1. ScZr2Zn6 (P6/mmm): r²SCAN permittivity at 633 nm (ε1) -2.3, permittivity at 633 nm (ε2) 13
2. Mg2Pt9Au (P4/mmm): r²SCAN permittivity at 633 nm (ε1) -15, permittivity at 633 nm (ε2) 20
3. Ca3Au4Al2 (C2/m): r²SCAN permittivity at 633 nm (ε1) -7.2, permittivity at 633 nm (ε2) 13
4. Mg2Pt3Zn (Cmmm): r²SCAN permittivity at 633 nm (ε1) -8.2, permittivity at 633 nm (ε2) 16
5. ScCuZn2 (F-43m): r²SCAN permittivity at 633 nm (ε1) -7.1, permittivity at 633 nm (ε2) 15
6. Y6SnP3S2 (C2/m): r²SCAN permittivity at 633 nm (ε1) 4.3, permittivity at 633 nm (ε2) 6.0
7. Sc5HfNi6 (Immm): r²SCAN permittivity at 633 nm (ε1) 0.27, permittivity at 633 nm (ε2) 7.3
8. ZrFePt2 (P4/mmm): r²SCAN permittivity at 633 nm (ε1) 8.6, permittivity at 633 nm (ε2) 33
9. RhAgZn4 (C2/m): r²SCAN permittivity at 633 nm (ε1) -7.0, permittivity at 633 nm (ε2) 14
10. BaZnIn4 (Cmcm): r²SCAN permittivity at 633 nm (ε1) -18, permittivity at 633 nm (ε2) 21
11. SrIn4Sn (P6/mmm): r²SCAN permittivity at 633 nm (ε1) -29, permittivity at 633 nm (ε2) 27
12. CaIrIn3Ga (Pmma): r²SCAN permittivity at 633 nm (ε1) 3.2, permittivity at 633 nm (ε2) 34
13. La2CuSn3 (Fmmm): r²SCAN permittivity at 633 nm (ε1) 1.1, permittivity at 633 nm (ε2) 17
14. CaCuGe3 (I4mm): r²SCAN permittivity at 633 nm (ε1) -2.0, permittivity at 633 nm (ε2) 22
15. Zr9Ni11 (I4/m): r²SCAN permittivity at 633 nm (ε1) 3.5, permittivity at 633 nm (ε2) 19
16. Ba2Au4Ga3Sn (P-4m2): r²SCAN permittivity at 633 nm (ε1) -12, permittivity at 633 nm (ε2) 22